Computed values

According to HISS, an O vacancy with added 2 F near the interface of nitrided SiO2 on the polar faces of 4H-SiC (0.6 Å into the amorphous SiO2 from interface 2, the C face, (000-1), of 4H-SiC against nitrided SiO2) (remark: one site in one model; shallow levels aren't counted; its rebonding leaves an atom further out short of a bond; its depth differs with its charge) has a stable charge with the Fermi level at the CBM of 4H-SiC of -2 e.